First-principles data

formula & space group & theory & result \\
\hline
InPbCsSe3 & Cmcm & r²SCAN+rVV10 & occupied In 5s band center relative to the valence band maximum -6.21 eV; number of electrons in occupied 5p states per In atom 1.6; number of electrons in occupied 4p states per Se atom 4.7; occupied Se 4p band center relative to the valence band maximum -2.09 eV \\
Ac2YTl3Se6 & C2/m & r²SCAN+rVV10 & occupied Ac 5f band center relative to the valence band maximum -2.30 eV; number of electrons in occupied 4p states per Se atom 4.6; occupied Se 4p band center relative to the valence band maximum -2.16 eV \\
PaKP2 & R-3m & r²SCAN+rVV10 & occupied P 3p band center relative to the valence band maximum -1.19 eV \\
OsTl2Br4Cl2 & C2/m & r²SCAN+rVV10 & occupied Br 4p band center relative to the valence band maximum -2.79 eV; number of electrons in occupied 3p states per Cl atom 5.3; occupied Cl 3p band center relative to the valence band maximum -3.57 eV \\